BaV<sub>3</sub>O<sub>8</sub> in No. 12, using the CaV<sub>3</sub>O<sub>8</sub> cell parameters by DFT (r2SCAN) → magnetization M 0.08 μ_B/atom
ordered Al<sub>0.5</sub>Ga<sub>0.5</sub>Ni<sub>3</sub> in No. 123 by DFT (r2SCAN) → magnetization M 0.23 μ_B/atom
Co<sub>3</sub>Pt<sub>4</sub>Cu<sub>5</sub> in No. 156 by DFT (r2SCAN) → magnetization M 0.51 μ_B/atom
TaIrCo4 in F-43m by DFT (r2SCAN) → magnetization M 1.25 μ_B/atom
Ta2W2Co in I4/mmm by DFT-LDA (remark: not the ground state) → magnetization M 0.00 μ_B/atom
NbTa<sub>3</sub>Co<sub>7</sub>Cu in No. 156 by DFT (r2SCAN) → magnetization M 0.82 μ_B/atom
K2H4CoS2O10 in P-1 by DFT (r2SCAN) → magnetization M 0.16 μ_B/atom
TiMn2 in Fd-3m, spins parallel by WC → magnetization M 0.28 μ_B/atom